Simulation summary

| Formula | Space group | Case | Functional | Result |
|---|---|---|---|---|
| Mg2AgAlTe4 | I-42m | Sb-for-Te substitution, on 1 of 20 sublattice sites | DFT-r2SCAN | computed largest energy gap near the Fermi level 1.597 eV; computed energy separation between the highest filled and lowest empty states 0.481 eV |
| Mn3PtN | P-4m2 | neutral O interstitial, 40-atom cell, from the pure elements | DFT-PBEsol | energy of formation 0.43 eV |